formula; symmetry; system; theory; remark; result
alpha-quartz SiO2; P3221; S on O's site next to Sn on Si's site, net spin 0 μB at charge +2 and 1 μB at charge +1, in a metastable form at charge +1; DFT-r2SCAN; "it has rearranged away from the named sites; one charge is never the lowest (negative U)"; "mass-weighted displacement ΔQ between charge states +2 and +1 7.90 amu^½ Å; largest shift in atomic position between the relaxed +2 and +1 charge states 0.73 angstrom"
4H-carborundum; P6_3mc; complex of a Si vacancy defect and a S atom occupying a C lattice site, on the hexagonal site of C and the quasi-cubic site of Si, net spin 2 μB at charge 0 and 1 μB at charge -1; DFT-HSE06; the spin is unsure; "mass-weighted displacement ΔQ between charge states 0 and -1 0.79 amu^½ Å; largest shift in atomic position between the relaxed 0 and -1 charge states 0.07 angstrom"
alpha-Al2O3; R-3c; interstitial Mo, net spin 2 μB at charge +2 and 1 μB at charge +1; DD-r²SCAN; -; "mass-weighted displacement ΔQ between charge states +2 and +1 1.00 amu^½ Å; largest shift in atomic position between the relaxed +2 and +1 charge states 0.07 angstrom"
wurtzite aluminium nitride; P6_3mc; Au atom occupying an Al lattice site, net spin 1 μB at charge -1 and 0 μB at charge -2; DFT-r2SCAN; -; "mass-weighted displacement ΔQ between charge states -1 and -2 3.30 amu^½ Å; largest shift in atomic position between the relaxed -1 and -2 charge states 0.25 angstrom"